Calculated properties

According to G₀W₀@r2SCAN, before the exciton, H4LiY (Pban, orthorhombic) has a theoretical Eg (G0W0, no excitonic correction) of 4.28 eV.